First-principles data

reaction SiHCl3* → SiHCl2* + Cl* on Ni-terminated δ-Ni2Si(100) (axes b < a < c) precovered with 13.4 Si per nm², A = 1.05 nm² by harmonic transition-state theory on RPBE//rev-vdW-DF2 → log₁₀ of the surface reaction probability per collision from the gas phase at 300 °C -12.3
dissociation of adsorbed SiH4 into adsorbed SiH3 and H on the F-covered, Si-terminated NbSi2(10-12) surface (16.3 F nm⁻²), A = 1.53 nm² by rev-vdW-DF2 (remark: this method missed its lab check on clean surfaces' barriers; the surface itself rearranges; it may split as it lands; the layer has a lower arrangement that the search missed; the layer rearranges into a higher form than its reference, and a lower one may exist; may include a further rebuilding of the surface) → activation energy from the adsorbed reactant 1.58 eV
SiBr3N(CH3)2 adsorbed on Si-terminated HfSi(210) (axes b < c < a) by rev-vdW-DF2 → minimum adsorbate–surface Br–Hf distance 2.85 Å, C–N bond distance in the adsorbate 1.46 Å, N–Si bond distance in the adsorbate 1.70 Å, max. Si-Br bond length (adsorbate) 2.29 Å
HBr-covered Cu2O(111) (2.4 HBr/nm², initially bare), cell area 1.24 nm² by r2SCAN+rVV10 (remark: a rebuilt layer, which a real surface needn't reach) → initial mean Bader charge of surface Cu later bonded to 1 added Br 0.32 e, avg. Bader partial charge, surface Cu carrying 1 added Br, after modification 0.51 e, mean length of the intact back bonds to Cu, O before the modification (surface Cu bonded to 1 Br of the added atoms) 2.373 Å, mean length of the intact back bonds to Cu, O after the modification (surface Cu bonded to 1 Br of the added atoms) 2.557 Å